rev-vdW-DF2 predicts that cyclo[C(O)CCH2CH2CHCCH2CH2] adsorbed on Pt(111) has a d_min(O–Pt), adsorbate O to surface Pt of 2.12 angstrom, a d_min(C–Pt), adsorbate C to surface Pt of 2.04 angstrom, an O–C bond distance in the adsorbate of 1.27 angstrom and a longest C–C bond in the adsorbed species of 1.56 angstrom.